First-principles data

compound	symmetry	case	method	result
calcium fluoride Ca7F12	P-1	-	the Bethe-Salpeter equation (on r2SCAN's bands)	binding energy of the lowest singlet exciton by the Bethe-Salpeter equation 0.506 eV; height of the first bright exciton above the lowest singlet 0.000 meV; separation of the lowest singlet from the first that isn't dark 0.000 meV; total oscillator strength of the first bright exciton 1.85 per nm³; best-polarised oscillator strength of the first bright exciton 5.6 per nm³; height of the lowest singlet exciton above the lowest triplet 818.8 meV
yttrium bromide YBr3	P6_3/mmc	-	the Bethe-Salpeter equation (on r2SCAN's bands)	binding energy of the lowest singlet exciton by the Bethe-Salpeter equation 0.937 eV; height of the first bright exciton above the lowest singlet 348 meV; total oscillator strength of the first bright exciton 0.93 per nm³; best-polarised oscillator strength of the first bright exciton 2.8 per nm³; height of the lowest singlet exciton above the lowest triplet 40.0 meV
ordered Hf0.75Ti0.25O2	P2	gap: G0W0	the Bethe-Salpeter equation (on r2SCAN's bands)	binding energy of the lowest singlet exciton by the Bethe-Salpeter equation 1.019 eV; height of the first bright exciton above the lowest singlet 305 meV; separation of the lowest singlet from the first that isn't dark 0.000 meV; height of the lowest singlet exciton above the lowest triplet 102.6 meV
KMg2InCl6	P21/m	-	the Bethe-Salpeter equation (on r2SCAN's bands)	binding energy of the lowest singlet exciton by the Bethe-Salpeter equation 0.807 eV; height of the first bright exciton above the lowest singlet 122 meV; total oscillator strength of the first bright exciton 2.12 per nm³; best-polarised oscillator strength of the first bright exciton 6.4 per nm³; splitting between the lowest singlet and triplet excitons 1387.9 meV
AgNO3	R3c	-	the Bethe-Salpeter equation (on r2SCAN's bands)	binding energy of the lowest singlet exciton by the Bethe-Salpeter equation 1.500 eV; height of the first bright exciton above the lowest singlet 474 meV; separation of the lowest singlet from the first that isn't dark 474 meV; total oscillator strength of the first bright exciton 0.14 per nm³; best-polarised oscillator strength of the first bright exciton 0.2 per nm³; height of the lowest singlet exciton above the lowest triplet 326.3 meV
HfP2S7	C2	-	the Bethe-Salpeter equation (on r2SCAN's bands)	binding energy of the lowest singlet exciton by the Bethe-Salpeter equation 0.502 eV; height of the first bright exciton above the lowest singlet 0.000 meV; total oscillator strength of the first bright exciton 0.19 per nm³; best-polarised oscillator strength of the first bright exciton 0.6 per nm³; height of the lowest singlet exciton above the lowest triplet 76.7 meV
Rb3GeOS2	C2/m	-	the Bethe-Salpeter equation (on r2SCAN's bands)	binding energy of the lowest singlet exciton by the Bethe-Salpeter equation 0.713 eV; height of the first bright exciton above the lowest singlet 0.000 meV; separation of the lowest singlet from the first that isn't dark 0.000 meV; total oscillator strength of the first bright exciton 1.35 per nm³; best-polarised oscillator strength of the first bright exciton 4.1 per nm³; height of the lowest singlet exciton above the lowest triplet 457.7 meV
KIO3	R-3	gap: HSE06	the Bethe-Salpeter equation (on r2SCAN's bands)	binding energy of the lowest singlet exciton by the Bethe-Salpeter equation 1.756 eV; height of the first bright exciton above the lowest singlet 0.000 meV; separation of the lowest singlet from the first that isn't dark 0.000 meV; total oscillator strength of the first bright exciton 1.33 per nm³; best-polarised oscillator strength of the first bright exciton 2.0 per nm³; height of the lowest singlet exciton above the lowest triplet 834.9 meV